Computed values

compound; space group; functional; interband ε2 (0.5 eV); interband ε2 (0.75 eV); interband ε2 (1 eV); interband ε2 (1.25 eV); interband ε2 (1.5 eV); interband ε2 (2 eV)
La2Cu4GaAl3; P-4m2; r²SCAN; 67; 39; 30; 23; 16; 13